Computed values

When the junction between Hg0.4375Zn0.5625S0.4375Se0.5625 and MgS, pseudomorphic on MgS(001) is calculated with HSE06 + spin-orbit coupling, the conduction band lineup (MgS measured from Hg0.4375Zn0.5625S0.4375Se0.5625) is 1.598 eV, the valence band lineup (Hg0.4375Zn0.5625S0.4375Se0.5625 measured from MgS) is 1.681 eV, the theoretical band gap of Hg0.4375Zn0.5625S0.4375Se0.5625 is 1.259 eV and the theoretical band gap of MgS is 4.539 eV.
We ran r2SCAN+rVV10 with HSE06 band edges on the Ga(010)/single-layer SnO contact (remark: this method failed a lab check: a barrier's change between two contacts, against spectra) and found that its electron injection barrier is 1.64 eV and its hole injection barrier is 2.349 eV.
We ran r2SCAN+rVV10 on Ru(10-10) grown on GaP(100) (remark: this method failed a lab check: work of separation) and found that its work of separation W_sep is 3.43 J m⁻².
When the junction between MgS0.4375Te0.5625 and Hg0.0625Zn0.9375Te, pseudomorphic on ZnTe(110) is calculated with HSE06 + spin-orbit coupling, the conduction band lineup (Hg0.0625Zn0.9375Te measured from MgS0.4375Te0.5625) is -0.066 eV, the valence band lineup (MgS0.4375Te0.5625 measured from Hg0.0625Zn0.9375Te) is -0.974 eV, the theoretical band gap of MgS0.4375Te0.5625 is 2.823 eV and the theoretical band gap of Hg0.0625Zn0.9375Te is 1.783 eV.